Simulation summary

Within B2GP-PLYP-D3(BJ)//ωB97X-D3(BJ), the gas-phase ion-pair formation e⁻ + InMe(NEt2) → InMe⁻ + NEt2⁺ (rearranged) + e⁻ (remark: not checked against measurements) is found to have a thermochemical threshold energy at 0 K of 6.03 eV. Within PBE0-D3(BJ)/SMD//B3LYP-D4, the oxidation of the Ge-Si bond in the SiGe cluster model Ge(OH)3-SiH3 by aqueous peracetic acid (explicit solvation by 3 extra waters, 1 molar etchant, oxidation in more than one elementary step) (remark: this method missed its lab check; ωB97M-V's barriers for Ge and SiGe are far above those from measured etch rates) is found to have a Gibbs energy barrier at 25 °C (largest rise from the reactants or any minimum reached first) of 70.7 kJ/mol and a log10 of the Eyring rate per bond in s⁻¹ (25 °C, 1 mol/L of etchant) of 0.4. polar orthorhombic (space group No. 29) HfO2 co-substituted with Al (6.25% of cation sites) and Ti (3.12% of cation sites) plus compensating O-site vacancies (1.56% of O sites) (zero external stress, random alloy modelled by one Hf29Al2TiO63 SQS) was studied in r²SCAN+rVV10 (remark: not checked against measurements; uncertain, as one strain is very soft), where its Hill bulk modulus equals 204 GPa and its Hill shear modulus equals 94 GPa. An ordered substitutional alloy with Ga occupying 1/8 of the In sites in InP [F-43m] (neutral In7GaP8 supercell, space group F-43m, (111)[11-2] shear, all other stress components relaxed) was studied in DFT-PBEsol (remark: not checked against measurements; earlier instabilities weren't tested), where its ideal shear strength (first peak of the true stress) equals 4.15 GPa, its engineering shear strain at the peak stress equals 31.5 % and its change in the ideal shear strength from the pure host's equals 4.4 %. Within DFT-r2SCAN, silicon impurity at the CSL Σ9 (114)[1-10] symmetric tilt boundary in fcc iridium (one solute per 1.25 nm² of boundary area) (remark: this method missed its lab check) is found to have a segregation energy from a substitutional site in bulk Ir (negative if bound) (most stable site) of -0.89 eV. Within r²SCAN with HSE06 band edges + a hydrogenic model with r²SCAN's band mass, an aluminum-on-zinc substitution in rhombohedral ZnInGaO4 [R3m] (remark: the host's gap may be too narrow; this method missed its lab check) is found to have a transition level above valence band (+1/0) of 3.00 eV and a transition level below conduction band (+1/0) of 0.03 eV. Within PBEsol on r²SCAN geometries, substitutional Se on the Ru site at the maximum of the generalized stacking fault energy (GSFE) curve for 1/3[1-100] slip on the (0001) plane in hexagonal Ru [P63/mmc] (remark: not checked against measurements; the reference site may not be converged) is found to have a segregation energy (on the site nearest the fault plane, negative if bound) of -0.830 eV. Within DFT-r2SCAN, H trapped at a vacancy of Al in TiAl3 [I4/mmm] (the lowest of the inequivalent Al sites, H next to 2 Ti and 2 Al) is found to have a shortest H-Ti distance of 1.97 Å, a shortest H-Al distance of 2.03 Å and a distance of H from the nearest ideal Al site (a vacated one) of 1.19 Å.